compound; system; functional; remark; log10 of the equilibrium fractional coverage by the intact molecule, ignoring reactions (250 °C)
amorphous HfO2 film surface with an areal OH density of 6.7/nm²; "(cyclopentadienyl)tris(dimethylamido)hafnium adsorbed on a full inhibitor layer of 1,3-dimethylimidazol-2-ylidene (bound by IMe + H* → C5H9N2*; 0.8 per nm²), lateral cell area 1.19 nm², under 10 Pa of gas"; transition-state theory on r2SCAN+rVV10; "not checked against measurements; it binds more strongly between the inhibitors; one patch of a glass that a learned potential made; with estimated vibrations"; -6.4